First-principles data

Ag2AuIn [#99] by MACE-MPA-0 (machine-learned potential) → elastic constant C11 72.77 GPa, elastic constant C12 75.42 GPa, elastic constant C13 70.28 GPa, elastic constant C33 122.4 GPa, elastic constant C44 26.17 GPa
BrHIY [#186], +2% axial strain along [0001] at fixed cross-section by RS-DDH → computed smallest direct gap 4.821 eV